Simulation summary

At the r²SCAN level, Ba2SrRuS6 in R-3 shows a net magnetization of 0.39 μB per atom.
According to r²SCAN, Cs2FeSe2O6 in R-3m has a net magnetization of 0.36 μB per atom.
At the LDA level, Fe5Co3PtNi in P4mm shows a net magnetization of 1.92 μB per atom.
According to LDA, MnPtGa2 in P4/mmm (remark: not the ground state) has a net magnetization of 0.53 μB per atom.
At the r²SCAN level, MnNbZn4 in F-43m shows a net magnetization of 0.12 μB per atom.
According to MS0, Ni3Co4Al in P4/mmm (with the lattice vectors of Ti3Co4Al) has a net magnetization of 1.22 μB per atom.
According to GGA-PBEsol, Pd9Ni2Au in P4/mmm (under an applied pressure of 6 GPa) has a net magnetization of 0.27 μB per atom.
According to GGA-PBEsol, Eu3Zn6Al3SiGe2 in C2 has a net magnetization of 1.38 μB per atom.